Simulation summary

Ag₃Sc₂AlO₆ (C2/m, No. 12) / r2SCAN+rVV10 (remark: doubtful: it includes the strain energy of another functional's geometry) / energy of mixing from AgAlO2 and AgScO2 in the R-3m structure: 27.22 meV/atom
Ag3ScAl2O6 (C2/m) / r2SCAN+rVV10 (remark: doubtful: it includes the strain energy of another functional's geometry) / energy of mixing from AgAlO2 and AgScO2 in the R-3m structure: 28.49 meV/atom